Computed values

DFT (PBEsol) gives Cd2AgGaTe4 [I-42m] a directionally averaged hole effective mass (harmonic mean) of 0.130 m0, a G_VRH of 15.81 GPa, a Young's modulus (Voigt–Reuss–Hill average) of 42.47 GPa, an elastic stiffness c11 of 58.41 GPa and an elastic stiffness c12 of 38.28 GPa.

PET-OMat-S (machine-learned potential) gives trigonal V2Nb3CN4 [P3m1, trigonal] a frequency of the lowest Γ-point optical mode (negative values denote imaginary frequencies) of 105.9 cm-1.

r2SCAN meta-GGA gives trigonal Ge3Si2C [P3m1, trigonal] (-0.5% isotropic strain within the (10-10) plane) a c lattice constant of 9.067 Å, a density of 4.386 g/cm³, a ⟨dNN⟩ of 2.157 Å, a minimum first-shell distance around Si of 1.885 Å, a distance from silicon to the furthest atom in its first coordination sphere of 2.390 Å and a strain along the (10-10) plane normal of 0.288 %.

DFT (PBEsol) predicts that MgZn3S3Te [P3m1] (remark: without LO-TO splitting) has a maximum zone-center phonon frequency (no LO-TO splitting) of 363 cm-1.

TM predicts that V4Mo [R-3m] (at 4 GPa) (remark: doubtful: the cell isn't fully relaxed) has a V/N of 13 Å³ per atom.

LAK predicts that cubic ZnCuAgSc [F-43m, cubic] has a V/N of 17 Å³ per atom.

SG4 gives CaLaSe2 [P4/mmm] a heat of formation of -2.0 eV per atom.

HISS predicts that tetragonal W3Nb2Mo [P4/mmm, tetragonal] has a frequency of the lowest Γ-point optical mode (negative values denote imaginary frequencies) of 90.35 cm-1.